We ran DFT-PBEsol on an yttrium-on-lanthanum substitution (12-fold site) in La3Cu intermetallic (P4/mmm) (1 in 24) and found that its lattice parameter a is 3.625 Å and its c-axis length is 8.562 Å.
We ran DFT (r2SCAN) on V5Cu intermetallic (Cmmm) and found that its lattice parameter a is 4.277 Å, its lattice parameter b is 12.03 Å, its c-axis length is 3.023 Å, its theoretical density is 6.796 g/cm^3, its average nearest-neighbor distance is 2.494 Å and its smallest interatomic separation is 2.477 Å.
When Pb5SnSSe5 (P1) is calculated with DFT (r2SCAN), the lattice parameter a is 4.329 Å, the lattice parameter b is 8.704 Å and the c-axis length is 9.725 Å.
When a tin-on-aluminum substitution in Rh2O3(II)-type Al2O3 (1 in 16) is calculated with hybrid DFT (HSE06), the lattice parameter a is 7.071 Å, the lattice parameter b is 4.846 Å, the c-axis length is 4.999 Å, the avg. dopant–NN distance (6 neighbors) is 2.160 Å and the relative variation of the volume per atom is 3.521 %.
We ran DFT (r2SCAN) on a sodium-on-barium substitution in K2NiF4-type Ba2SnO4 (1 in 10) and found that its lattice parameter a is 4.155 Å, its c-axis length is 13.25 Å, its avg. dopant–NN distance (9 neighbors) is 2.874 Å and its relative variation of the volume per atom is -0.671 %.
When Ag2SnTe3 (silver tin telluride) (Cc) is calculated with DFT (r2SCAN), the lattice parameter a is 7.843 Å, the lattice parameter b is 13.75 Å, the c-axis length is 7.885 Å and the ∠(a, c) of the conventional cell is 108.6 deg.
When Cr substituting for Hf (site 1 of 2) in CaHf4S8 (R-3m) (1 in 8) is calculated with DFT (r2SCAN), the lattice parameter a is 7.245 Å, the c-axis length is 19.95 Å, the avg. dopant–NN distance (6 neighbors) is 2.522 Å and the relative variation of the volume per atom is 0.487 %.
When a chlorine-on-selenium substitution (site 2 of 8) in V9Se8 (vanadium selenide) (P1) (1 in 16) is calculated with DFT (r2SCAN), the lattice parameter a is 6.679 Å, the lattice parameter b is 6.793 Å, the c-axis length is 6.760 Å, the avg. dopant–NN distance (6 neighbors) is 2.554 Å and the relative variation of the volume per atom is -0.300 %.